Calculated properties

hybrid DFT (HSE06) gives Cs₂RbMnF₆ (I4/m) a calculated direct band gap of 3.59 eV.